DFT results

Crystal  System  Method  Remark  Quadrupole coupling C_Q of ¹¹⁵In [MHz]  Field-gradient asymmetry η
non-crystalline InGaZnO<sub>4</sub>  In atom (bonded to 5 O; to 4 O without the defect; 3.04 Å from the defect) at an O vacancy (charge +2; the missing O was bonded to 2 In and 1 Ga; nearest metals In at 2.3 Å, Ga at 2.9 Å, In at 3.0 Å, Ga at 3.7 Å and Ga at 3.8 Å)  r²SCAN  such values missed their lab check, which had only other elements; a learned potential made the glass  250  0.51